First-principles data

We ran r2SCAN-D4/SMD//B3LYP-D4 on aqueous Si–N cleavage in a silicon nitride cluster model (ring SiF$_{2}$NH(SiH$_{2}$NH), site SiF$_{2}$-NH, etchant H$_{3}$PO$_{4}$) (extra explicit waters: 3, etchant: 1 M, mechanism: associative) (remark: this method missed its lab check) and found that its Gibbs free energy of TS4 (Si–O bond formation) relative to the separated reactants at 25 °C is -29.6 kJ/mol, its ΔG for forming the fourth intermediate, an adduct, from the isolated reactants at 25 °C is -102.5 kJ/mol, its relative Gibbs energy of transition state 5 (Si–N scission, 25 °C, separated reactants = 0) is -89.9 kJ/mol and its G(product complex) − G(separated reactants) at 25 °C is -100.4 kJ/mol.